DFT results

| crystal | space group | case | theory | remark | result |
|---|---|---|---|---|---|
| gas-phase oxidative addition of N₂H₄ to W(CO)₅ to form W(NH₂)₂(CO)₅ | - | - | ωB97X-D3(BJ) | - | W partial charge in the first reactant (Hirshfeld scheme) 0.13 e; length of the reacting N–N bond in the second reactant 1.42 Å; Mayer bond order of the reactive nitrogen–nitrogen bond in reactant 2 1.08; Hirshfeld charge of the reacting N atom in the second reactant -0.23 e |
| amorphous InGaZnO₄ | - | O atom (bonded to 2 Ga and 1 Zn at 1.82 to 2.06 Å), pristine, quenched model 4 | r2SCAN with semicore states | such values missed their lab check; a learned potential made the glass | ¹⁷O quadrupole coupling constant (C_Q) 4.91 MHz |
| trimolybdenum silicide | Pm-3n | titanium at the molybdenum position (Ti(Mo)) | RPBE + defect scattering theory | not checked against measurements | residual resistivity per atomic percent in the dilute limit 3.36 μΩ cm per at.% |
| a-In–Ga–Zn–O with cation ratio In:Ga:Zn = 5:1:3 | - | O atom (bonded to 3 In; 3.47 Å from the defect) at interstitial H (charge -1; as a hydroxyl; nearest metals Zn at 2.6 Å, In at 2.8 Å, In at 2.9 Å, In at 3.1 Å and In at 3.1 Å) | LAK on r2SCAN geometries | such values missed their lab check; a learned potential made the glass; metals trap two of the electrons, and in HSE06 such forms are almost never as stable as charge +1; includes a lasting rearrangement of the glass | ¹⁷O quadrupole coupling constant (C_Q) 3.99 MHz |
| (101) surface of α-cristobalite SiO₂ with a single-silanol density of 4.9 nm⁻² | - | etch step (*O)TiF3 + HF(g) → *OH + TiF4(g) (HF breaking the last Ti-O back bond; once the site has reacted with 2 HF; Ti in place of the reacting Si atom; the site also has a dative bond to *OH), in-plane cell area of 1.63 nm² | r2SCAN+rVV10 | - | Ti-F distance at the transition state (a bond that the reaction forms) 2.36 Å; O-H distance at the transition state (a bond that the reaction forms) 1.19 Å; scissile F–H bond length in the transition structure 1.13 Å; Ti-O distance at the transition state (a bond that the reaction breaks, shortest of 3) 2.14 Å; Ti-O distance at the transition state (a bond that the reaction breaks, longest of 3) 2.40 Å |
| wurtzite Al0.67Sc0.33N with Ga on 16.7% of the cation sites | - | (0001) film at +3% biaxial strain, one quasi-random Al24Sc16Ga8N48 cell | r2SCAN+rVV10 | this method missed its lab check | electromechanical coupling coefficient k_t² 33.9 % |
| reaction TiCp(NH)* → TiCpN* + H* on N/Ti-terminated TiN(100) | - | - | rev-vdW-DF2 | this method puts whole depositions too far uphill | reaction energy with each species adsorbed separately 1.05 eV |
| HI adsorbed on the Ru(0001) surface | - | - | rev-vdW-DF2 | this method missed its lab check on binding energies; some starts fell apart, so it may be short-lived | Gibbs free energy change on adsorption (harmonic) at 200 °C and 10 Pa 0.27 eV; Gibbs free energy change on adsorption (harmonic) at 300 °C and 10 Pa 0.48 eV; Gibbs free energy change on adsorption (harmonic) at 400 °C and 10 Pa 0.69 eV |
| bare W(110) | - | reaction Mo(NtBu)2(NMe2)2 → Mo(NtBu)2(NMe2)* + NMe2* (Mo(NtBu)2(NMe2)2 = bis(tert-butylimido)bis(dimethylamido)molybdenum) at a full inhibitor layer of pyridine (bound by pyridine → C5H4N* + ½ H2; 4.7 per nm²), less one molecule per cell,, 1.48 nm² cell | optB88-vdW//r2SCAN+rVV10 | not checked against measurements | reaction energy to the adsorbed products, relative to the separated reactants 0.70 eV |
| reaction MoCl₂* + H* → MoCl* + HCl* on the Mo(321) surface | - | - | r2SCAN+rVV10//rev-vdW-DF2 | the same calculation in rev-vdW-DF2 missed its lab check; the barrier may be far too high, as the path may not begin at the reactant's lowest pose; probably too high; only an estimate, as no saddle converged | energy barrier measured from the isolated adsorbed reactants 2.98 eV |
| beta-trisilicon tetranitride | P6₃/m | gold at the silicon position (Au(Si)), charge -1, atom: N with 2 Si at 1.65 Å and 1 Au at 2.22 Å, 2.2 Å from the defect | DFT-r2SCAN | the ground state's spin is unsure | ground-state Bader charge of N -2.07 e; N Bader charge variation ΔQ with respect to the perfect lattice 0.24 e |
| bare Cu(111) | - | HfI4 adsorbed on a full inhibitor layer of ethanol (bound by EtOH → C2H5O* + ½ H2; 4.7 per nm²), less one molecule per cell,, 1.48 nm² cell, gas at 10 Pa | transition-state theory on r2SCAN+rVV10 | not checked against measurements; the inhibitors move aside, over an unknown barrier; with estimated vibrations | log10 θeq of the intact molecule at 250 °C, neglecting reactions 0.0 |